Calculated properties

Calculations on ZrTi2InB in P2/m with GAM yield a density of states within about 0.4 eV of the Fermi level of 0.655 states/eV per atom.
With SOGGA, we obtain for ScPt5Zn4(101) in P4/mmm (11.4 Å film) a density of states within about 0.2 eV of the Fermi level of 0.311 states/eV per atom.
With MACE-MPA-0+D3(BJ) (machine-learned potential), we obtain for SnGeO4 in Pmmm a formation energy of -1.83 eV/atom.
With MS-B86bl, we obtain for the neutral Pd vacancy (6-fold site) in Pd7ZnAs2Te2 in I4/mmm (24-atom cell, from the pure elements) (remark: doubtful: it includes the strain energy of another functional's geometry) a formation energy of 1.88 eV.
Calculations on K2PtSb2 in Cmcm with DFT-PBEsol yield a volume of 31.9 Å³/atom.
Calculations on a neutral As vacancy (site 1 of 3) in In2Al3As3Sb2 in Imm2 (50-atom cell) with DFT (r2SCAN) yield a mean outward shift of the defect site's first shell of neighbours of -0.406 Å and a largest shift of a host atom of 0.996 Å.
Calculations on Hf substituting for Nb in C15 NbCr2 in Fd-3m (1 in 8) with hybrid DFT (HSE06) yield a density of states within about 0.4 eV of the Fermi level of 0.593 states/eV per atom.
With M05-2X, we obtain for Cr2Ag2SbS6 in C2/m a calculated band gap of 2.38 eV.